Computed values

HCOOH(ad) → HCOO(ad) + H(ad) on EtCp/Rh(111) (EtCp precoverage 1.9 × 10¹⁴ cm⁻²), 1.57 nm² cell | harmonic transition-state theory on rev-vdW-DF2 (remark: this method missed its lab check on clean surfaces' barriers) | log10 of the forward rate coefficient in s⁻¹ at 200 °C: 13.0 | log10 of the forward rate coefficient in s⁻¹ at 300 °C: 13.1 | log10 of the forward rate coefficient in s⁻¹ at 400 °C: 13.1 | log10 of the reverse reaction rate per site in s⁻¹ at unit coverages and 300 °C: 6.4